Simulation summary

RuO(CH2CHCHCH2)_ads on ruthenium (10-11) was studied in r2SCAN+rVV10//rev-vdW-DF2 (remark: the same calculation in rev-vdW-DF2 missed its lab check), where its reaction energy to form it from solid ruthenium and gaseous CH4, H2O and H2 equals 2.67 eV. the N_O defect in a-In-Ga-Zn-O with a cation ratio of In:Ga:Zn = 4:1:1 (O position, pre-defect bond distances (Å): 1.98 (Ga), 2.05 (Zn), 2.11 (In), 2.21 (In), E_C − E_F = 0, ref. ½N2 and ½O2) was studied in r2SCAN meta-GGA (remark: a learned potential made the glass; not checked against measurements, and a related check on crystals missed; a single hole may be bound too weakly; one site in one model; may include the glass's own relaxation), where its formation energy at charge 0 equals 4.84 eV. Within r2SCAN+rVV10//rev-vdW-DF2, Al(CH3CH(CH2)CH3)2Cp adsorbed on Al-terminated RuAl(100) (remark: the same calculation in rev-vdW-DF2 missed its lab check) is found to have an energy of formation from gaseous Al(CH3CH(CH2)CH3)2Cp of -1.78 eV and a formation energy referenced to solid Al and gas-phase CH4 and H2 of 10.48 eV. adsorbed Al(C2H5)3Cl on Al/Ir-terminated IrAl(110) was studied in r2SCAN+rVV10//rev-vdW-DF2 (remark: the same calculation in rev-vdW-DF2 missed its lab check; a bond is so stretched that an adsorbate may be little more than its pieces; some starts fell apart, so it may be short-lived), where its reaction energy to form it from solid aluminum and gaseous CH4, HCl and H2 equals 1.53 eV. Within rev-vdW-DF2, cyclo-C(CH2CH3)CH2CH2CHCH_ads at the Rh(211) surface (remark: this method missed its lab check) is found to have a ΔE_f [CH4(g)/H2(g) reference] of 4.08 eV. Within r2SCAN+rVV10//rev-vdW-DF2, CCHCHCCHC* on Si-terminated C54-TiSi2(111) (remark: the same calculation in rev-vdW-DF2 missed its lab check; the surface itself rearranges) is found to have a ΔE_f [CH4(g)/H2(g) reference] of 8.40 eV. substitutional Cl on the O site in amorphous Ga-Zn-O (Ga:Zn = 5:1) (for E_F at the conduction band minimum and ½Cl2 and ½O2 reservoirs, at the oxygen site formerly bound to gallium at 1.87, 1.93 and 1.95 Å) was studied in DD-PBE0 (remark: a learned potential made the glass; not checked against measurements; one site in one model; includes a lasting rearrangement of the glass), where its formation energy at charge +1 equals 3.87 eV and its formation energy at charge -1 equals 2.88 eV. Within r2SCAN+rVV10//rev-vdW-DF2, Mo(NH2)I on β-Mo2N(001) with both Mo and N atoms in the terminating layer (remark: the same calculation in rev-vdW-DF2 missed its lab check; the program warned about an electronic state) is found to have a reaction energy to form it from solid molybdenum and gaseous HI, NH3 and H2 of -2.50 eV. adsorbed Ti(HCl)(NH2)Cl3 on N/Ti-terminated TiN(100) was studied in rev-vdW-DF2 (remark: this method missed its lab check), where its reaction energy to form it from solid titanium and gaseous HCl, NH3 and H2 equals -8.24 eV. Within rev-vdW-DF2, CH2NH2 on the Mo/Si-terminated (110) surface of tetragonal MoSi2 (remark: this method missed its lab check) is found to have a ΔE_form with CH4, NH3 and H2 gases as the energy reference of 0.41 eV. BI_ads on molybdenum (110) was studied in RPBE//rev-vdW-DF2 (remark: the same calculation in rev-vdW-DF2 missed its lab check; some starts fell apart, so it may be short-lived), where its ΔE_form with BH3, HI and H2 gases as the energy reference equals -2.02 eV. CH2C(CH2)N surface species on a CoSi2(111) slab with silicon termination was studied in RPBE//rev-vdW-DF2 (remark: the same calculation in rev-vdW-DF2 missed its lab check), where its ΔE_form with CH4, NH3 and H2 gases as the energy reference equals 4.32 eV.